Simulation summary

With r2SCAN meta-GGA, we obtain for Ca3IrIn3Sn2 (P-62m) a plasma frequency of 3.50 eV, a rms Fermi velocity of 4.22 ×10⁵ m/s, a resistivity times mean free path of 19.4 ×10⁻¹⁶ Ω m², a lowest plasma frequency of 3.47 eV, a highest plasma frequency of 3.51 eV and a resistivity times mean free path along best axis of 18.3 ×10⁻¹⁶ Ω m².
Calculations on Cr2GaC (R3m) with r2SCAN meta-GGA yield a plasma frequency of 1.94 eV, a rms Fermi velocity of 1.94 ×10⁵ m/s, a resistivity times mean free path of 27.6 ×10⁻¹⁶ Ω m², a lowest plasma frequency of 1.34 eV, a highest plasma frequency of 2.18 eV and a resistivity times mean free path along best axis of 22.8 ×10⁻¹⁶ Ω m².
Calculations on Ni2ZnAl2 (P4/mbm) with r2SCAN meta-GGA yield a plasma frequency of 4.89 eV, a rms Fermi velocity of 7.34 ×10⁵ m/s, a resistivity times mean free path of 15.8 ×10⁻¹⁶ Ω m², a lowest plasma frequency of 4.83 eV, a highest plasma frequency of 5.02 eV and a resistivity times mean free path along best axis of 13.3 ×10⁻¹⁶ Ω m².
With r2SCAN meta-GGA, we obtain for CrPd9Ga2 (P4/mmm) a plasma frequency of 3.00 eV, a rms Fermi velocity of 2.54 ×10⁵ m/s, a resistivity times mean free path of 15.7 ×10⁻¹⁶ Ω m², a lowest plasma frequency of 2.59 eV, a highest plasma frequency of 3.18 eV and a resistivity times mean free path along best axis of 14.4 ×10⁻¹⁶ Ω m².